Simulation summary

Crystal  Symmetry  Functional  Remark  Mixing enthalpy with respect to I4/mmm TaPd2 and I4/mmm NbPd2 [meV atom⁻¹]
TaNb3Pd8  Immm  PET-OMAD-S (machine-learned potential)  doubtful: the cell and its end members may not have kept one structure  -0.724